Simulation summary

cubic Ru9Zn7Sb8 in Fm-3m, DFT-r2SCAN optimised crystal structure | r2SCAN + spin-orbit coupling + Boltzmann transport with a constant relaxation time (remark: the same calculation in r2SCAN missed its lab check on Hall coefficients for a constant mean free path; the mean Hall coefficient's sign depends on the scattering that is assumed) | ordinary Hall effect (OHE) coefficient at 295 K (weak field, negative for electrons): -1.64 ×10⁻¹⁰ m³/C
Ti3AlN in Pm-3m, r2SCAN structure | PBEsol + Boltzmann transport with a constant mean free path (remark: the same calculation in r2SCAN missed its lab check; the lattice has imaginary phonons at 295 K in one or more functionals) | ordinary Hall effect (OHE) coefficient at 295 K (weak field, negative for electrons): 4.63 ×10⁻¹⁰ m³/C
hexagonal LaIr3B2 in P6/mmm, DFT-r2SCAN optimised crystal structure | r2SCAN + spin-orbit coupling + Boltzmann transport with a constant relaxation time (remark: the same calculation in r2SCAN missed its lab check on Hall coefficients for a constant mean free path; so anisotropic that a polycrystal's value can lie far from the mean) | ordinary low-field Hall coefficient R_H for B ∥ a at 295 K (negative for electrons): 6.36 ×10⁻¹⁰ m³/C | R_H (ordinary, B → 0, B ∥ c, T = 295 K, negative if electron-like): 7.34 ×10⁻¹⁰ m³/C | orientationally averaged weak-field ordinary Hall coefficient at 295 K: 6.69 ×10⁻¹⁰ m³/C
tetragonal PdTl2 in I4/mcm, DFT-r2SCAN optimised crystal structure | HSE06 + Boltzmann transport with a constant mean free path (remark: the same calculation in r2SCAN missed its lab check; the mean Hall coefficient's sign depends on the scattering that is assumed) | ordinary low-field Hall coefficient R_H for B ∥ a at 295 K (negative for electrons): -1.22 ×10⁻¹⁰ m³/C | R_H (ordinary, B → 0, B ∥ c, T = 295 K, negative if electron-like): -1.53 ×10⁻¹⁰ m³/C | orientationally averaged weak-field ordinary Hall coefficient at 295 K: -1.32 ×10⁻¹⁰ m³/C